## ZnSe
a fit to the RPA's screening (on r2SCAN's bands) results
reciprocal screening length: 1.23 Å⁻¹

## K2ZrO3 (space group Pnma)
a fit to the RPA's screening (on r2SCAN's bands) results
reciprocal screening length: 1.35 Å⁻¹

## CuMg₂GaSe₄ (space group I4̄2m)
a fit to the RPA's screening (on r2SCAN's bands) results
reciprocal screening length: 1.18 Å⁻¹

## scheelite SrWO₄
a fit to the RPA's screening (on r2SCAN's bands) results
reciprocal screening length: 1.40 Å⁻¹

## Zn₂Ge₂SbP₃ (space group C2)
a fit to the RPA's screening (on r2SCAN's bands) results
reciprocal screening length: 1.23 Å⁻¹

## Cd₂Zn₂TeSe₃ (space group C2)
a fit to the RPA's screening (on r2SCAN's bands) results
reciprocal screening length: 1.19 Å⁻¹

## thortveitite-type In₂Si₂O₇
a fit to the RPA's screening (on r2SCAN's bands) results
reciprocal screening length: 1.43 Å⁻¹

## K₆ZnS₄ (space group P6₃mc)
a fit to the RPA's screening (on r2SCAN's bands) results
reciprocal screening length: 1.19 Å⁻¹

## Ag₃AuO₂ (space group R3̄m)
a fit to the RPA's screening (on r2SCAN's bands) results
reciprocal screening length: 1.33 Å⁻¹

## AgGaTeS (space group Cc)
a fit to the RPA's screening (on r2SCAN's bands) results
reciprocal screening length: 1.21 Å⁻¹

## monoclinic AlNbO₄
a fit to the RPA's screening (on r2SCAN's bands) results
reciprocal screening length: 1.40 Å⁻¹

## YIn3N4 (space group Cm)
a fit to the RPA's screening (on r2SCAN's bands) results
reciprocal screening length: 1.31 Å⁻¹

## Ba2SiS4 (space group P21/m)
a fit to the RPA's screening (on r2SCAN's bands) results
reciprocal screening length: 1.25 Å⁻¹

## GaSiO₃ (space group C2/c)
a fit to the RPA's screening (on r2SCAN's bands) results
reciprocal screening length: 1.40 Å⁻¹

## AgInTeSe (space group I2₁2₁2₁)
a fit to the RPA's screening (on r2SCAN's bands) results
reciprocal screening length: 1.15 Å⁻¹

## ScGa₃N₄ (space group Cm)
a fit to the RPA's screening (on r2SCAN's bands) results
reciprocal screening length: 1.40 Å⁻¹

## Zn₂AlO₂N (space group Cmc2₁)
a fit to the RPA's screening (on r2SCAN's bands) results
reciprocal screening length: 1.41 Å⁻¹

## BaInAlSe₄ (space group P4/nbm)
a fit to the RPA's screening (on r2SCAN's bands) results
reciprocal screening length: 1.16 Å⁻¹

## Mg2CdZnS4 (space group I-42m)
a fit to the RPA's screening (on r2SCAN's bands) results
reciprocal screening length: 1.22 Å⁻¹

## Ag2HgSiSe4 (space group Pmn21)
a fit to the RPA's screening (on r2SCAN's bands) results
reciprocal screening length: 1.20 Å⁻¹

## Ge₂N₃H (space group Cmc2₁)
a fit to the RPA's screening (on r2SCAN's bands) results
reciprocal screening length: 1.36 Å⁻¹

## RbCu₃S₂ (space group C2/m)
a fit to the RPA's screening (on r2SCAN's bands) results
reciprocal screening length: 1.30 Å⁻¹

## CdGa4As4Se (space group R3m)
a fit to the RPA's screening (on r2SCAN's bands) results
reciprocal screening length: 1.19 Å⁻¹

## SrCd₂As₂ (space group P3̄m1)
a fit to the RPA's screening (on r2SCAN's bands) results
reciprocal screening length: 1.21 Å⁻¹

## NaAg₄F₅ (space group I4/m)
a fit to the RPA's screening (on r2SCAN's bands) results
reciprocal screening length: 1.40 Å⁻¹

## MgZn₂Te₃ (space group Cc)
a fit to the RPA's screening (on r2SCAN's bands) results
reciprocal screening length: 1.14 Å⁻¹

## BaAu₂SnS₄ (space group C222₁)
a fit to the RPA's screening (on r2SCAN's bands) results
reciprocal screening length: 1.25 Å⁻¹

## stillwellite-type LaGeBO₅ (space group P3₁)
a fit to the RPA's screening (on r2SCAN's bands) results
reciprocal screening length: 1.42 Å⁻¹

## Ca₆SnO₈ (space group Fm3̄m)
a fit to the RPA's screening (on r2SCAN's bands) results
reciprocal screening length: 1.40 Å⁻¹

## GeSi₂O₆ (space group C2/c)
a fit to the RPA's screening (on r2SCAN's bands) results
reciprocal screening length: 1.35 Å⁻¹

## LiNdO₂ (space group P2₁/c)
a fit to the RPA's screening (on r2SCAN's bands) results
reciprocal screening length: 1.36 Å⁻¹

## Cd₂UO₅ (space group C2/c)
a fit to the RPA's screening (on r2SCAN's bands) results
reciprocal screening length: 1.39 Å⁻¹